DFT results

manganese tetrathiomolybdate (P-6m2, hexagonal) was studied in r2SCAN+rVV10 shifted to the HSE06 gap, where its ordinary index n_o at 589 nm (E ⊥ c) equals 4.83 and its index of refraction along c at a wavelength of 589 nm equals 3.25. Ba₂Pa₂O₇ (Imma, orthorhombic) was studied in r2SCAN shifted to the HSE06 gap+SOC, where its a-axis refractive index at 589 nm equals 1.94, its refractive index at 589 nm for light polarized along b equals 1.95 and its index of refraction along c at a wavelength of 589 nm equals 1.96. Within r2SCAN+rVV10 shifted to the HSE06 gap, C₁₆H₁₉N₂Sb (P-1, triclinic) is found to have a refractive index n at 23° from [100] (λ = 589 nm) of 1.78, a n (λ = 589 nm, E at 62° to c) of 2.01 and a n (λ = 589 nm, E at 34° to c) of 2.03. C₁₈H₁₆ClN₂OP (P-1, triclinic) was studied in r2SCAN+rVV10 shifted to the HSE06 gap, where its refractive index n at 35° from [100] (λ = 589 nm) equals 1.67, its n (λ = 589 nm, E at 55° to c) equals 1.82 and its n (λ = 589 nm, E at 41° to c) equals 2.01. Within r2SCAN+rVV10 shifted to the HSE06 gap, KAgScBr₆ (C2, monoclinic) is found to have a refractive index at 589 nm for light polarized along b of 1.67, a refractive index n at 15° from [100] (λ = 589 nm) of 1.77 and a n (λ = 589 nm, E at 20° to c) of 2.15. Within r2SCAN+rVV10 shifted to the HSE06 gap, RbPt2Se3 (R-3m) is found to have an ordinary index n_o at 589 nm (E ⊥ c) of 4.38 and an index of refraction along c at a wavelength of 589 nm of 2.65. KPdPaSe₃ (Cmcm, orthorhombic) was studied in r2SCAN+rVV10 shifted to the HSE06 gap, where its a-axis refractive index at 589 nm equals 3.52, its refractive index at 589 nm for light polarized along b equals 2.86 and its index of refraction along c at a wavelength of 589 nm equals 5.26. AgMn₂Cl₈ (P-1, triclinic) was studied in r2SCAN+U+rVV10 shifted to the HSE06 gap, where its refractive index n at 40° from [010] (λ = 589 nm) equals 1.86, its refractive index n at 40° from [100] (λ = 589 nm) equals 1.86 and its refractive index n at 51° from [010] (λ = 589 nm) equals 2.63. Within r2SCAN shifted to the HSE06 gap, Cu₂InRuO₆ (P-1, triclinic) is found to have a refractive index n at 42° from [100] (λ = 589 nm) of 2.97, a refractive index n at 54° from [010] (λ = 589 nm) of 3.15 and a n (λ = 589 nm, E at 36° to c) of 3.33. SrBr₂·H₂O (Pnma, orthorhombic) was studied in r2SCAN shifted to the HSE06 gap, where its a-axis refractive index at 589 nm equals 1.80, its refractive index at 589 nm for light polarized along b equals 1.82 and its index of refraction along c at a wavelength of 589 nm equals 1.81. Rb₃PbMn₂Br₉ (P-3m1, trigonal) was studied in r2SCAN+U+rVV10 shifted to the HSE06 gap, where its ordinary index n_o at 589 nm (E ⊥ c) equals 1.97 and its index of refraction along c at a wavelength of 589 nm equals 1.98. Within r2SCAN shifted to the HSE06 gap, AgBiCdF6 (P-6) is found to have an ordinary index n_o at 589 nm (E ⊥ c) of 1.79 and an index of refraction along c at a wavelength of 589 nm of 1.81. Within r2SCAN+rVV10 shifted to the HSE06 gap, Rb₃LiSe₂ (Ibam, orthorhombic) is found to have an a-axis refractive index at 589 nm of 2.09, a refractive index at 589 nm for light polarized along b of 2.02 and an index of refraction along c at a wavelength of 589 nm of 2.00. K2Pr4O2Cl9 (P21/m) was studied in r2SCAN+rVV10 shifted to the HSE06 gap, where its refractive index at 589 nm for light polarized along b equals 1.80, its n(589 nm) for E ⊥ bc equals 1.83 and its index of refraction along c at a wavelength of 589 nm equals 2.54. rhodium sesquisulfide (R-3, rhombohedral) was studied in r2SCAN shifted to the HSE06 gap, where its ordinary index n_o at 589 nm (E ⊥ c) equals 4.21 and its index of refraction along c at a wavelength of 589 nm equals 3.40. Li₄FeTeO₆ (C2, monoclinic) was studied in r2SCAN+U shifted to the HSE06 gap, where its index of refraction at 589 nm for light polarized perpendicular to the ab-plane equals 1.86, its refractive index at 589 nm for light polarized along b equals 1.89 and its a-axis refractive index at 589 nm equals 1.92.